Simulation summary

Task: estimate the DFT-PBEsol result for GeMoS₄ [Imma] (same cell size and shape as SnMoS₄).
Answer: density of states within about 0.4 eV of the Fermi level 0.445 states/eV per atom

Task: estimate the optB88-vdW result for the tantalum niobium carbide TaNb₃C₄ [Pmm2] (+3.6% equibiaxial strain in (100)).
Answer: density of states within about 0.4 eV of the Fermi level 0.243 states/eV per atom

Q: What does DFT-r2SCAN give for ScTaSn2 [Pmn21]?
A: The density of states within about 0.4 eV of the Fermi level is 0.448 states/eV per atom.

Q: What does DFT (LDA) give for Pt₂TeSe₃ [P2/m] (+2% equibiaxial strain in (001)) (remark: doubtful)?
A: The density of states within about 0.4 eV of the Fermi level is 0.304 states/eV per atom.

Q: What does WC give for WRe2O9 [P4/mmm]?
A: The density of states within about 0.4 eV of the Fermi level is 0.158 states/eV per atom.

Q: What does DFT (LDA) give for the ruthenium silver oxide RuAgO₃ [Fd3̄m] (uniaxial strain ∥ [111]: +1%)?
A: The density of states within about 0.4 eV of the Fermi level is 0.769 states/eV per atom, the energy relative to the unstrained cell is 0.649 meV/atom and the uniaxial stress, positive in tension is 1.983 GPa.

Q: What does DFT-PBEsol give for FeIr intermetallic [R3̄m] (+1.5% equibiaxial strain in (0001)) (remark: doubtful: the average over energy may be far from the value at the Fermi level itself, and can even change the other way)?
A: The density of states within about 0.4 eV of the Fermi level is 0.934 states/eV per atom.

Task: estimate the DFT-r2SCAN result for the molybdenum germanide Mo₅Ge₃ [I4/mcm] (-0.8% equibiaxial strain in (001)).
Answer: density of states within about 0.4 eV of the Fermi level 0.614 states/eV per atom, energy relative to the unstrained cell 2.729 meV/atom and mean in-plane stress, positive in tension -3.767 GPa

Task: estimate the DFT-PBEsol result for NiAgIn intermetallic [P3m1] (same cell size and shape as NiCuIn).
Answer: density of states within about 0.4 eV of the Fermi level 0.454 states/eV per atom

Q: What does LAK give for the hafnium niobium molybdenum nitride HfNb₂Mo₃N₆ [P6̄m2] (P6̄m2 ordered phase, 0% dissimilar pairs)?
A: The density of states within about 0.4 eV of the Fermi level is 0.493 states/eV per atom.

Task: estimate the DFT-PBEsol result for PdCo₂GeSi₂ [P4mm] (at 4 GPa) (remark: doubtful).
Answer: density of states within about 0.4 eV of the Fermi level 0.627 states/eV per atom and spin polarisation near the Fermi level -19.75 %

Q: What does DFT-PBE give for TaMo₃S₄Se₄ [P3m1]?
A: The density of states within about 0.4 eV of the Fermi level is 0.196 states/eV per atom.